First-principles data

We ran SevenNet-0 (machine-learned potential) on ordered NbAs0.5P0.5 (space group Pc) and found that its formation energy is -0.77 eV/atom.
We ran HSE06@PBE on a sheet of Bi2Te3 (space group R-3m) (2 layers) and found that its ionization potential is 5.07 eV. Experimentally, Bi2Te3 (R-3m) has an ionisation energy of 5.3 eV (photoemission threshold).
We ran DFT (PBE) on neutral Ti_Al (13-fold site) in Ti6Ir7Al16 (space group Fm-3m) (calculated in a cell of 29 atoms) and found that its density of states within about 0.4 eV of the Fermi level is 0.495 states/eV per atom.
When the (11-20) surface of Li4Ag2PbBi (space group R3m) (7.1 Å film) is calculated with PBE+D3(BJ), the calculated band gap is 0.00 eV.
We ran r2SCAN+D3(BJ) on InGa3Te2Se2 (space group P3m1) and found that its lattice constant a is 3.985 Å and its lattice constant c is 16.67 Å.
When CaMg3H8 (space group Immm) is calculated with DFT (r2SCAN), the calculated widest gap near the Fermi level is 3.276 eV and the calculated gap between filled and empty levels is 3.276 eV.
We ran DFT (r2SCAN) on the (010) surface of TiWSi4 (space group Amm2) (10.0 Å film) (remark: doubtful: it includes the strain energy of another functional's geometry) and found that its surface energy is 1.79 J/m2.
When a sheet of Ag4BrClI2 (space group I4mm) (2 layers) is calculated with PBE0@PBE, the calculated smallest direct gap is 3.188 eV.
We ran DFT-LDA on a (100)-oriented ordered Ga0.2Al0.8Sb surface (space group Imm2) (8.7 Å slab) (remark: doubtful: it includes the strain energy of another functional's geometry) and found that its surface energy is 0.69 J/m2.
We ran DFT (PBE) on a (110)-oriented HfZr2CN2 surface (space group I4mm) (9.2 Å slab) and found that its calculated band gap is 0.00 eV.
When a neutral Hf vacancy (site 1 of 2) in Hf3TiC4 (space group C2/m) (32-atom cell) is calculated with DFT (PBEsol), the density of states within about 0.4 eV of the Fermi level is 0.275 states/eV per atom.
We ran HSEsol on ordered BiSbSe1.5Te1.5 (space group C2/m) and found that its calculated band gap is 0.25 eV.
When the (100) surface of HfTiO4 (space group Pmma) (5.8 Å film) is calculated with hybrid DFT (HSE06), the calculated smallest direct gap is 4.122 eV.
We ran DFT (PBEsol) on a (11-20)-oriented CdCuSe2 surface (space group R3m) (4.0 Å slab) and found that its mean distance to the nearest neighbour is 2.350 Å, its distance between the film's outermost nuclei is 2.949 Å and its shortest distance between two atoms is 2.270 Å.
When a (010)-oriented ordered Sn0.5Ge0.5Te surface (space group Cm) (6.4 Å slab) is calculated with HSE03, the calculated smallest direct gap is 0.721 eV.
We ran DFT (PBE) on Ni4As3Bi (space group Pmm2) and found that its density of states within about 0.4 eV of the Fermi level is 0.638 states/eV per atom.
When Bi_Cd in K2CdSiSe4 (space group I-4) (1 of 4 replaced) is calculated with DFT (PBE), the calculated widest gap near the Fermi level is 0.749 eV and the calculated gap between filled and empty levels is 0.592 eV.
We ran DFT-LDA on SrHfSi3O9 (space group P-6c2) and found that its hole mass (harmonic mean over directions) is 2.658 m_e.
We ran DFT (PBEsol) on a neutral Ir-on-P antisite in BaIr2P2 (space group I4/mmm) (25-atom cell) and found that its mean outward shift of the defect site's first shell of neighbours is -0.132 Å and its largest shift of a host atom is 0.405 Å.
When ordered Sc0.5Al0.5N (space group R-3m) is calculated with DFT (PBEsol), the volume is 9.8 Å³/atom.
When the (110) surface of Co2GaAl (space group P4/mmm) (8.0 Å film) is calculated with DFT-LDA, the density of states within about 0.2 eV of the Fermi level is 0.738 states/eV per atom.
We ran DFT-LDA on CdZn5Se6 (space group P3m1) and found that its shear modulus (Hill average) is 26.85 GPa, its Young's modulus (Hill average) is 71.18 GPa, its elastic constant C11 is 104.2 GPa, its elastic constant C12 is 52.04 GPa, its elastic constant C13 is 42.31 GPa and its elastic constant C33 is 131.1 GPa.
When a (11-20)-oriented TiTaCN surface (space group R3m) (7.7 Å slab) is calculated with DFT (PBEsol), the mean distance to the nearest neighbour is 2.067 Å, the distance between the film's outermost nuclei is 6.199 Å and the shortest distance between two atoms is 1.993 Å.
When P_C (site 4 of 4) in ordered Si3.5Ge1.5C2 (space group R3m) (dopant: P, 25%) is calculated with TPSS, the density of states within about 0.4 eV of the Fermi level is 0.263 states/eV per atom.